First-principles data

When tetragonal PtCo₂NiSi₈ [P4/mmm] (under 4 GPa) is calculated with PET-MAD-S 1.6 (machine-learned potential), the volume is 13 Å³ per atom. When KInOSe [Pmm2] (+2.4% uniaxial strain along [100]) is calculated with PBEsol, the volume is 26 Å³ per atom. We ran B3LYP on LiI [Fm-3m] (at 4 GPa) and found that its theoretical smallest direct gap is 6.475 eV. In experiments on LiI (Fm-3m) at ambient pressure, the band gap is 5.9 eV. We ran PBE on orthorhombic SrFe₃Sn₆ [Cmcm] and found that its lattice constant a is 7.742 Å, its lattice constant b is 26.23 Å and its lattice constant c is 4.359 Å.